Calculated properties

Calculations on a neutral Ga vacancy (12-fold site) in ZrMnGa5 (P4/mmm) (28-atom cell) with DFT (r2SCAN) yield a density of states within about 0.4 eV of the Fermi energy of 0.368 states/eV per atom, a degree of spin polarisation around EF of -10.88 %, a net μ_spin per cell of 9.578 μ_B and a largest local spin magnetic moment μ_spin of 2.849 μ_B.
Calculations on In3Au3S3Te2Se (Cm) with PET-OMat-S (machine-learned potential) yield a highest phonon frequency at q = 0 for the cell used in the calculation of 211.0 cm⁻¹ and a ΔE_mix vs. R3m AuInSTe and R3m AuInSSe of 0.465 meV atom⁻¹.
With WC, we obtain for a (11-20)-oriented surface of ZnHg3MgTe5 (R3m) (thickness t = 9.1 Å) an electron affinity (EA) of 3.9 eV.
Calculations on Ca2AsH (P4/nmm) with hybrid DFT (HSE06) yield an E_form of -1.0 eV/atom.
With DFT (LDA), we obtain for In2Ba3As2P2 (Cm) (remark: doubtful: it includes the strain energy of another functional's geometry) a ΔE_mix vs. C2/m Ba3In2As4 and C2/m Ba3In2P4 of 3.012 meV atom⁻¹.
Calculations on a (100) slab of Al3Ag4 (roughly 11 Å in thickness, a {211} face of the cubic parent, outermost silver substituted with copper) with DFT-PBEsol yield an average nearest-neighbor distance of 2.588 angstrom, a z_max − z_min of the atomic positions of 9.018 angstrom and a substituent–host NN distance in the slab of 2.481 angstrom.
Calculations on a (1 1 0)-oriented surface of Y2MgTe4 (C2/m) (thickness t = 12.2 Å) with HISS yield a calculated direct band gap of 2.501 eV.
With hybrid DFT (HSE06), we obtain for substitutional Sn on the Bi site in Al2BiLaO6 (R3) (1 out of 4) a calculated max. energy gap near EF of 1.551 eV, a calculated energy gap between occupied and unoccupied states of 1.248 eV, a net μ_spin per cell of 1 μ_B and a largest local spin magnetic moment μ_spin of 0.245 μ_B.
With r2SCAN+SOC, we obtain for a neutral Ta antisite on the Zr site (site 2 of 2) in Ta5Zr3C8 (C2/m) (supercell of 48 atoms) a density of states within about 0.4 eV of the Fermi energy of 0.269 states/eV per atom.
Calculations on Hg substituting for Al in H6AlO4I (C2/c) (1 in 4) with hybrid DFT (HSE06) yield an energy of substitution of 9.6 eV.
With hybrid DFT (HSE06), we obtain for a (1 0 0)-oriented surface of NbTiO4 (Pmma) (thickness t = 3.9 Å) (remark: doubtful: it includes the strain energy of another functional's geometry) a surface energy γ of 0.4 J/m².
With DFT (r2SCAN), we obtain for substitutional Y on the Sc site in RhScGe (Pnma) (1 out of 8) a density of states within about 0.4 eV of the Fermi energy of 0.431 states/eV per atom.